Computed values

formula	symmetry	method	remark	formation energy [eV/atom]
K2AlH5	P4/mmm	PET-OMat-S (machine-learned potential)	-	-0.3
Ba3SiSe	Imma	DFT (PBEsol)	-	-0.9
InGa2Al3As6	P3m1	PET-OMat-S (machine-learned potential)	-	-0.4
KAgTlAlS4	I-4	PET-OMat-S (machine-learned potential)	-	-0.6
Mn5Ga3	I4/mcm	MACE-MPA-0 (machine-learned potential)	-	0.0
RbTl2TaSe4	I-42m	rVV10	doubtful: it includes the strain energy of another functional's geometry	-0.8
1T-Sc2CCl2	P-3m1	rVV10	-	-1.7
Cs4CdZnGe2	C2/m	DFT (PBEsol)	-	-0.1
NdZnIn3	I4mm	DFT (r2SCAN)	doubtful: it includes the strain energy of another functional's geometry	-0.4
KTlI2	R-3m	DFT (PBEsol)	-	-1.2
HfPd4Sn3	R-3m	r2SCAN-L	-	-0.4
LuSc5Se4O4	P-1	DFT (r2SCAN)	-	-2.6
Lu3GeS2	C2/c	MACE-MPA-0 (machine-learned potential)	-	-1.6
ordered Hf0.25Zr0.5Ti0.25S2	C222	MACE-MPA-0 (machine-learned potential)	-	-1.3
Ti3SeTe5	P3m1	MACE-MPA-0 (machine-learned potential)	doubtful: it includes the strain energy of another functional's geometry	-0.8
Ni2AuCuIn2	P3m1	DFT (r2SCAN)	doubtful: it includes the strain energy of another functional's geometry	0.0